{"compound": "adsorbate-free Cu (111) facet", "system": "surface Cu atom (bonded to H and 9 Cu; level with the adsorbate-free surface's top heavy atom; one of 3 alike) beside reacted HI (split into I (on Cu) and H (on Cu)), adsorbed at an areal density of 1.14/nm²", "method": "PBEsol ΔSCF on r²SCAN+rVV10 geometries", "remark": "its lab check passed, but had no case like this; other products may be lower", "Cu 2p3/2 BE (vs. EF, one-point calibration to experiment) [eV]": 932.71, "copper 2p3/2 core-electron binding energy shift (ΔCEBE) from the same level in the substrate [eV]": -0.10}